{"formula": "Mg2Cd3SeS4", "sg": "Cm, no. 8", "xc": "PET-OMat-S (machine-learned potential)", "compression modulus [GPa]": 52}
{"formula": "lead tetroxide", "sg": "Pbam, no. 55", "xc": "DFT-r2SCAN", "lattice parameter a [Å]": 6.953, "lattice parameter b [Å]": 9.947, "c-axis length [Å]": 3.449, "ρ [g/cc]": 9.544, "mean distance to the closest neighbouring atom [Å]": 2.227, "measured": "Pb3O4 (tetragonal, P42/mbc): density 8.92 g/cm³ (298 K)"}
{"formula": "SrCaZn2Cl8", "sg": "I-4", "case": "+1.8% shear strain between [001] and [110]", "xc": "MACE-MPA-0+D3(BJ) (machine-learned potential)", "strain-induced change in total energy [meV atom⁻¹]": 0.264, "shear stress [GPa]": 0.192}
{"formula": "Cd4SnSe5", "sg": "I4/mmm", "xc": "r2SCAN+SOC", "calculated electronic band gap [eV]": 0.00}